Computed values

[PBEsol+DMFT] VPt3Se6Te2 (P-3m1), Cr substituting for Pt (next to 6 Te), 1 in 9: max. long-lived d moment (PM state) = 3.133 Bohr magnetons, largest instantaneous d-shell moment m_inst = 3.382 Bohr magnetons
[PBEsol+DMFT] Co1 Fe3 Ta2, slab model of the (10-10) surface, ~12 Å thick, indexed on the ordered crystal's axes: max. long-lived d moment (PM state) = 1.403 Bohr magnetons, largest instantaneous d-shell moment m_inst = 2.186 Bohr magnetons, m*/m_band = 1.875
[PBEsol+DMFT] D03 Fe3Ga (Fm-3m): max. long-lived d moment (PM state) = 2.352 Bohr magnetons, largest instantaneous d-shell moment m_inst = 2.630 Bohr magnetons
[PBEsol+DMFT] CuAl2-type iron digermanide, Os_Fe defect, 1 of 8 replaced: max. long-lived d moment (PM state) = 1.065 Bohr magnetons, largest instantaneous d-shell moment m_inst = 1.929 Bohr magnetons
[PBEsol+DMFT] Al1 Ga1 Ni2 Y4 (P4/mmm): max. long-lived d moment (PM state) = 0.113 Bohr magnetons, largest instantaneous d-shell moment m_inst = 1.025 Bohr magnetons, m*/m_band = 1.154
[PBEsol+DMFT] Cu4 La1 Pt1 (P-6m2), Co_Pt defect, 1 of 6 replaced: max. long-lived d moment (PM state) = 0.423 Bohr magnetons, largest instantaneous d-shell moment m_inst = 1.481 Bohr magnetons
[PBEsol+DMFT] Heusler MnCo2Si, Ga_Si defect, 1 of 8 replaced: max. long-lived d moment (PM state) = 3.323 Bohr magnetons, largest instantaneous d-shell moment m_inst = 3.520 Bohr magnetons
[PBEsol+DMFT] gadolinium tantalate (GdTaO4) (P2/c), vanadium replacing tantalum, 1 of 4 replaced: max. long-lived d moment (PM state) = 0.045 Bohr magnetons, largest instantaneous d-shell moment m_inst = 1.456 Bohr magnetons
[PBEsol+DMFT] (10-11)-oriented H1 Ni2 surface (P-3m1), 9.6 Å thin film: max. long-lived d moment (PM state) = 0.549 Bohr magnetons, largest instantaneous d-shell moment m_inst = 1.038 Bohr magnetons, m*/m_band = 2.449
[PBEsol+DMFT] C2 N3 Nb1 Zr4 (R3m): max. long-lived d moment (PM state) = 0.119 Bohr magnetons, largest instantaneous d-shell moment m_inst = 1.609 Bohr magnetons
[PBEsol+DMFT] (001)-oriented Mo1 W2 surface (Cmcm), 8.9 Å thin film: max. long-lived d moment (PM state) = 0.104 Bohr magnetons, largest instantaneous d-shell moment m_inst = 1.779 Bohr magnetons, m*/m_band = 1.041
[PBEsol+DMFT] (001)-oriented B1 La1 N1 Rh1 surface (P4/nmm), 14.9 Å thin film: max. long-lived d moment (PM state) = 0.000 Bohr magnetons, largest instantaneous d-shell moment m_inst = 1.222 Bohr magnetons, m*/m_band = 1.021
[PBEsol+DMFT] As3 Co3 Ni1 S5 (R3), Vac_S^{0} defect (site 2 of 3), simulation box of 24 atoms: max. long-lived d moment (PM state) = 0.484 Bohr magnetons, largest instantaneous d-shell moment m_inst = 1.426 Bohr magnetons
[PBEsol+DMFT] Cr2 Ga2 S5 Se1 (Cm): max. long-lived d moment (PM state) = 3.163 Bohr magnetons, largest instantaneous d-shell moment m_inst = 3.369 Bohr magnetons
[PBEsol+DMFT] Cu1 Mn1 Se3 Sr1 (Cmcm), Vac_Mn^{0} defect, simulation box of 36 atoms: max. long-lived d moment (PM state) = 4.171 Bohr magnetons, largest instantaneous d-shell moment m_inst = 4.255 Bohr magnetons
[PBEsol+DMFT] Fe3 Mn1 Se4 (P-42m), Au_Mn defect, 1 of 4 replaced: max. long-lived d moment (PM state) = 2.369 Bohr magnetons, largest instantaneous d-shell moment m_inst = 2.683 Bohr magnetons
[PBEsol+DMFT] BaMnP (P4/nmm), (100) surface, 9.4 Å film: max. long-lived d moment (PM state) = 2.575 Bohr magnetons, largest instantaneous d-shell moment m_inst = 2.932 Bohr magnetons
[PBEsol+DMFT] Co1 Rh3 Zr4 (Pm): max. long-lived d moment (PM state) = 0.125 Bohr magnetons, largest instantaneous d-shell moment m_inst = 1.436 Bohr magnetons, m*/m_band = 1.077
[PBEsol+DMFT] Ag1 Al3 Ti2 (Amm2): max. long-lived d moment (PM state) = 0.392 Bohr magnetons, largest instantaneous d-shell moment m_inst = 1.713 Bohr magnetons
[PBEsol+DMFT] tellurium dioxide (TeO2) (P212121), Ni_Te defect, 25% Ni doping: max. long-lived d moment (PM state) = 1.842 Bohr magnetons, largest instantaneous d-shell moment m_inst = 1.889 Bohr magnetons
[PBEsol+DMFT] As1 Ni5 Te2 (I4/mmm), 2D sheet, 2L: max. long-lived d moment (PM state) = 0.095 Bohr magnetons, largest instantaneous d-shell moment m_inst = 0.996 Bohr magnetons, m*/m_band = 1.389
[PBEsol+DMFT] Ag1 Ni1 Pt2 (R-3m): max. long-lived d moment (PM state) = 0.670 Bohr magnetons, largest instantaneous d-shell moment m_inst = 1.063 Bohr magnetons, m*/m_band = 2.109
[PBEsol+DMFT] InFeB2O6 (R-3), Pb substituting for In, 1 in 4 (remark: not the ground state): max. long-lived d moment (PM state) = 4.734 Bohr magnetons, largest instantaneous d-shell moment m_inst = 4.759 Bohr magnetons
[PBEsol+DMFT] C4 Nb1 Si2 Ti1 (P3m1), Vac_Nb^{0} defect, simulation box of 32 atoms: max. long-lived d moment (PM state) = 0.071 Bohr magnetons, largest instantaneous d-shell moment m_inst = 1.633 Bohr magnetons
[PBEsol+DMFT] MnIn2GeO6 (R3), Sb substituting for Mn, 1 in 4: max. long-lived d moment (PM state) = 4.851 Bohr magnetons, largest instantaneous d-shell moment m_inst = 4.866 Bohr magnetons
[PBEsol+DMFT] (0001)-oriented alpha-cobalt surface (P63/mmc), 6.0 Å thin film: max. long-lived d moment (PM state) = 0.972 Bohr magnetons, largest instantaneous d-shell moment m_inst = 1.680 Bohr magnetons, m*/m_band = 2.537
[PBEsol+DMFT] FePd2Ni5 (I4/mmm), (100) surface, 3.6 Å film: max. long-lived d moment (PM state) = 2.825 Bohr magnetons, largest instantaneous d-shell moment m_inst = 2.941 Bohr magnetons
[PBEsol+DMFT] Ir3 La2 Ni1 P4 (P-4m2), Vac_P^{0} defect (site 1 of 3), simulation box of 40 atoms: max. long-lived d moment (PM state) = 0.109 Bohr magnetons, largest instantaneous d-shell moment m_inst = 1.006 Bohr magnetons
[PBEsol+DMFT] Au1 Mn1 Zn2 (I-4m2): max. long-lived d moment (PM state) = 3.405 Bohr magnetons, largest instantaneous d-shell moment m_inst = 3.538 Bohr magnetons
[PBEsol+DMFT] α-molybdic oxide, Mn_Mo defect, 12.5% Mn doping: max. long-lived d moment (PM state) = 0.983 Bohr magnetons, largest instantaneous d-shell moment m_inst = 1.933 Bohr magnetons
[PBEsol+DMFT] Ba2 Mn1 O3 (C2/c) (remark: not the ground state): max. long-lived d moment (PM state) = 4.753 Bohr magnetons, largest instantaneous d-shell moment m_inst = 4.779 Bohr magnetons
[PBEsol+DMFT] (101)-oriented Al5 Co4 V1 surface (P4/mmm), 5.5 Å thin film: max. long-lived d moment (PM state) = 0.931 Bohr magnetons, largest instantaneous d-shell moment m_inst = 2.019 Bohr magnetons, m*/m_band = 2.421